{"compound": "CrNi6Sn intermetallic", "space_group": "P4/mmm", "system": "uniaxial strain ∥ [001]: +1%", "method": "PBEsol+DMFT", "maximum PM-phase persistent d-shell moment [μB]": 2.179, "maximum instantaneous local moment of a d shell [μB]": 2.858}
{"compound": "TiCo2CuAl2 intermetallic", "space_group": "Amm2", "method": "PBEsol+DMFT", "maximum PM-phase persistent d-shell moment [μB]": 0.185, "maximum instantaneous local moment of a d shell [μB]": 1.608, "quasiparticle mass renormalization": 1.288}
{"compound": "CrRuP (chromium ruthenium phosphide)", "space_group": "Pnma", "system": "at 5 gigapascals", "method": "PBEsol+DMFT", "maximum PM-phase persistent d-shell moment [μB]": 2.953, "maximum instantaneous local moment of a d shell [μB]": 3.330}
{"compound": "TaCo2 intermetallic", "space_group": "Cmcm", "method": "PBEsol+DMFT", "maximum PM-phase persistent d-shell moment [μB]": 0.253, "maximum instantaneous local moment of a d shell [μB]": 1.462, "quasiparticle mass renormalization": 1.419}
{"compound": "MnPt2 intermetallic", "space_group": "Pnma", "method": "PBEsol+DMFT", "maximum PM-phase persistent d-shell moment [μB]": 3.811, "maximum instantaneous local moment of a d shell [μB]": 3.935}
{"compound": "ScNiC2", "space_group": "P4/nmm", "method": "PBEsol+DMFT", "maximum PM-phase persistent d-shell moment [μB]": 0.057, "maximum instantaneous local moment of a d shell [μB]": 1.037, "quasiparticle mass renormalization": 1.174}
{"compound": "Hf2CrMn intermetallic", "space_group": "Fm-3m", "method": "PBEsol+DMFT", "maximum PM-phase persistent d-shell moment [μB]": 2.119, "maximum instantaneous local moment of a d shell [μB]": 2.739}
{"compound": "Y3Co3In intermetallic", "space_group": "Cmcm", "method": "PBEsol+DMFT", "maximum PM-phase persistent d-shell moment [μB]": 0.347, "maximum instantaneous local moment of a d shell [μB]": 1.491, "quasiparticle mass renormalization": 1.465}
{"compound": "Ta2WMoN4 (tantalum tungsten molybdenum nitride)", "space_group": "P3m1", "method": "PBEsol+DMFT", "maximum PM-phase persistent d-shell moment [μB]": 0.062, "maximum instantaneous local moment of a d shell [μB]": 1.651, "quasiparticle mass renormalization": 1.053}
{"compound": "FeIr2Al4 intermetallic", "space_group": "I4/mmm", "method": "PBEsol+DMFT", "maximum PM-phase persistent d-shell moment [μB]": 0.272, "maximum instantaneous local moment of a d shell [μB]": 1.656, "quasiparticle mass renormalization": 1.260}
{"compound": "TlAgMnSnI6", "space_group": "R3", "method": "PBEsol+DMFT", "maximum PM-phase persistent d-shell moment [μB]": 4.869, "maximum instantaneous local moment of a d shell [μB]": 4.883}
{"compound": "La2RuFeSi4", "space_group": "Amm2", "method": "PBEsol+DMFT", "maximum PM-phase persistent d-shell moment [μB]": 0.402, "maximum instantaneous local moment of a d shell [μB]": 1.757, "quasiparticle mass renormalization": 1.238}
{"compound": "MnRu2Co3 intermetallic", "space_group": "C2/m", "system": "lattice parameters set to MnFe2Co3 values", "method": "PBEsol+DMFT", "maximum PM-phase persistent d-shell moment [μB]": 2.260, "maximum instantaneous local moment of a d shell [μB]": 2.783}
{"compound": "CrCu3 intermetallic", "space_group": "I4/mmm", "system": "lattice parameters set to CrAl3 values", "method": "PBEsol+DMFT", "maximum PM-phase persistent d-shell moment [μB]": 4.408, "maximum instantaneous local moment of a d shell [μB]": 4.480}
{"compound": "Hf5TaVC3", "space_group": "P3m1", "method": "PBEsol+DMFT", "maximum PM-phase persistent d-shell moment [μB]": 1.637, "maximum instantaneous local moment of a d shell [μB]": 2.438, "quasiparticle mass renormalization": 1.886}
{"compound": "HfTi2PdNi3P4", "space_group": "Pm", "method": "PBEsol+DMFT", "maximum PM-phase persistent d-shell moment [μB]": 0.091, "maximum instantaneous local moment of a d shell [μB]": 1.608, "quasiparticle mass renormalization": 1.164}
{"compound": "NiRhTe (nickel rhodium telluride)", "space_group": "F-43m", "method": "PBEsol+DMFT", "maximum PM-phase persistent d-shell moment [μB]": 0.267, "maximum instantaneous local moment of a d shell [μB]": 1.139, "quasiparticle mass renormalization": 1.675}
{"compound": "iron(III) sulfide", "space_group": "R-3c", "method": "PBEsol+DMFT", "maximum PM-phase persistent d-shell moment [μB]": 0.318, "maximum instantaneous local moment of a d shell [μB]": 1.665, "quasiparticle mass renormalization": 1.438}
{"compound": "Co3Au3Sn2 intermetallic", "space_group": "P-4m2", "method": "PBEsol+DMFT", "maximum PM-phase persistent d-shell moment [μB]": 0.776, "maximum instantaneous local moment of a d shell [μB]": 1.557, "quasiparticle mass renormalization": 1.961}
{"compound": "TaPd6Sb (tantalum palladium antimonide)", "space_group": "P4/mmm", "method": "PBEsol+DMFT", "maximum PM-phase persistent d-shell moment [μB]": 0.033, "maximum instantaneous local moment of a d shell [μB]": 0.751, "quasiparticle mass renormalization": 1.026}
{"compound": "MnCo2Al intermetallic", "space_group": "Fm-3m", "method": "PBEsol+DMFT", "maximum PM-phase persistent d-shell moment [μB]": 3.237, "maximum instantaneous local moment of a d shell [μB]": 3.460}
{"compound": "V3GaC (vanadium gallium carbide)", "space_group": "Pm-3m", "method": "PBEsol+DMFT", "maximum PM-phase persistent d-shell moment [μB]": 0.508, "maximum instantaneous local moment of a d shell [μB]": 1.900, "quasiparticle mass renormalization": 1.496}
{"compound": "Zr3NiGe2Si2", "space_group": "Pmm2", "system": "at 20 gigapascals", "method": "PBEsol+DMFT", "maximum PM-phase persistent d-shell moment [μB]": 0.030, "maximum instantaneous local moment of a d shell [μB]": 0.962, "quasiparticle mass renormalization": 1.024}
{"compound": "CoCuInSb (cobalt copper indium antimonide)", "space_group": "P2/m", "method": "PBEsol+DMFT", "maximum PM-phase persistent d-shell moment [μB]": 0.243, "maximum instantaneous local moment of a d shell [μB]": 1.417, "quasiparticle mass renormalization": 1.332}